DFT results

* CuLuO2 [P6_3/mmc], -1.5% biaxial strain in the (10-10) plane, other dimensions held: r2SCAN+D3(BJ)-ATM strain energy E_s 7.777 meV per atom, mean in-plane stress (negative in compression) -5.978 GPa
* AsSeCl [P3m1], +3% biaxial strain in the (0001) plane, other dimensions held: r2SCAN+D3(BJ) strain energy E_s 14.71 meV per atom, mean in-plane stress (negative in compression) 3.070 GPa
* ZnMgSe2 [P-4m2], +2.25% biaxial strain in the (001) plane: mBEEF strain energy E_s 6.638 meV per atom, mean in-plane stress (negative in compression) 1.867 GPa
* MoW3S3Se5 [P3m1], +2% biaxial strain in the (0001) plane, other dimensions held: GFN1-xTB (tight binding) (remark: doubtful: it relaxed to a cell whose proportions differ from the given one's by over 8%) strain energy E_s 8.996 meV per atom, mean in-plane stress (negative in compression) 3.798 GPa
* Al4SiGe3P4 [Cm], -2% biaxial strain in the (001) plane: PBEsol strain energy E_s 9.343 meV per atom, mean in-plane stress (negative in compression) -3.623 GPa
* MgCdSTe [P3m1], +0.5% uniaxial strain along [0001]: r²SCAN strain energy E_s 0.134 meV per atom, uniaxial normal stress (compression negative) 0.294 GPa
* VSrF6 [R-3m], +2% biaxial strain in the (11-20) plane, other dimensions held: SevenNet-l3i5+D3(BJ) (machine-learned potential) strain energy E_s 4.097 meV per atom, mean in-plane stress (negative in compression) 2.301 GPa
* Mg2SeTe [I-42d], +2.4% biaxial strain in the (001) plane: MACE-MPA-0 (machine-learned potential) strain energy E_s 4.264 meV per atom, mean in-plane stress (negative in compression) 0.916 GPa
* GaAg3 [Pm-3m], +0.8% biaxial strain in the (111) plane: PET-OMat-S (machine-learned potential) strain energy E_s 0.927 meV per atom, mean in-plane stress (negative in compression) 1.023 GPa
* Mg2Zn3Te5 [I-4m2], +0.75% uniaxial strain along [110]: LDA strain energy E_s 0.164 meV per atom, uniaxial normal stress (compression negative) 0.236 GPa
* Cd4Mg2TeSSe4 [C2/m], -2.25% biaxial strain in the (001) plane: N12 strain energy E_s 8.527 meV per atom, mean in-plane stress (negative in compression) -2.623 GPa
* Mo3S3Se2Te [P3m1], +0.8% uniaxial strain along [1-100]: r2SCAN+D3(BJ) strain energy E_s 0.692 meV per atom, uniaxial normal stress (compression negative) 1.375 GPa
* ZnMgCd4Se5Te [Cm], -3% biaxial strain in the (001) plane, other dimensions held: r²SCAN strain energy E_s 18.77 meV per atom, mean in-plane stress (negative in compression) -3.756 GPa
* SrCO3 [R3m], +0.75% uniaxial strain along [0001]: BEEF-vdW strain energy E_s 0.018 meV per atom, uniaxial normal stress (compression negative) 0.314 GPa
* rock salt SrO, +1.6% biaxial strain in the (001) plane, other dimensions held: r2SCAN+D3(BJ)-ATM strain energy E_s 6.113 meV per atom, mean in-plane stress (negative in compression) 3.430 GPa
* Mo2SnS5Se [Cm], -2% biaxial strain in the (001) plane: r2SCAN+rVV10 (remark: doubtful) strain energy E_s 5.588 meV per atom
* tetragonal ZnP2, -2.25% uniaxial strain along [001]: PBEsol strain energy E_s 3.140 meV per atom, uniaxial normal stress (compression negative) -2.278 GPa
* Cu2Cd2Ca3As4 [P-3m1], -2.25% biaxial strain in the (11-20) plane: r²SCAN strain energy E_s 9.088 meV per atom, mean in-plane stress (negative in compression) -3.088 GPa
* BeTe [P42/mnm], -2% uniaxial strain along [110]: PBEsol strain energy E_s 1.531 meV per atom, uniaxial normal stress (compression negative) -1.032 GPa
* AlGa2P3 [I-4m2], +3% biaxial strain in the (001) plane: GFN1-xTB (tight binding) strain energy E_s 11.98 meV per atom, mean in-plane stress (negative in compression) 2.808 GPa
* AlAsSiSe [P3m1], +2% uniaxial strain along [11-20], other dimensions held: r2SCAN+D3(BJ) strain energy E_s 3.589 meV per atom, uniaxial normal stress (compression negative) 2.366 GPa
* rock salt BaO [Fm-3m], -1.2% biaxial strain in the (001) plane: SevenNet-l3i5 (machine-learned potential) strain energy E_s 2.656 meV per atom, mean in-plane stress (negative in compression) -1.652 GPa
* InScY2N4 [P4/mmm], -1.5% biaxial strain in the (001) plane: r²SCAN strain energy E_s 7.401 meV per atom, mean in-plane stress (negative in compression) -6.100 GPa
* KGeO6I [P312], +1.2% uniaxial strain along [1-100]: PBEsol strain energy E_s 0.949 meV per atom, uniaxial normal stress (compression negative) 1.718 GPa
* CaFe2Al3 [P4/mmm], +2.25% shear strain between [110] and [001]: MACE-MPA-0 (machine-learned potential) strain energy E_s 1.803 meV per atom, shear stress component 1.636 GPa
* Ca2BaSeO6 [R-3], +2% biaxial strain in the (0001) plane, other dimensions held: PET-OMat-S (machine-learned potential) strain energy E_s 8.337 meV per atom, mean in-plane stress (negative in compression) 4.237 GPa
* AgYSeS [P3m1], -1% biaxial strain in the (0001) plane: MS-B86bl strain energy E_s 1.722 meV per atom, mean in-plane stress (negative in compression) -1.013 GPa
* TaGa2AsO8 [Cmmm], -3.6% biaxial strain in the (010) plane, other dimensions held: LDA strain energy E_s 65.08 meV per atom, mean in-plane stress (negative in compression) -30.69 GPa
* K2PtS2 [Immm], +3% biaxial strain in the (010) plane: PET-OMat-S (machine-learned potential) strain energy E_s 12.18 meV per atom, mean in-plane stress (negative in compression) 2.505 GPa
* HfZr2TiO8 [Pm], +3% biaxial strain in the (001) plane: MACE-MPA-0+D3(BJ) (machine-learned potential) strain energy E_s 9.649 meV per atom, mean in-plane stress (negative in compression) 2.498 GPa
* c-Zr3N4 [I-43d], +2% biaxial strain in the (001) plane: PBEsol strain energy E_s 11.67 meV per atom, mean in-plane stress (negative in compression) 8.174 GPa
* In2Sc3Y2N7 [R3m], -4.5% biaxial strain in the (0001) plane, other dimensions held: PBEsol strain energy E_s 83.10 meV per atom, mean in-plane stress (negative in compression) -26.25 GPa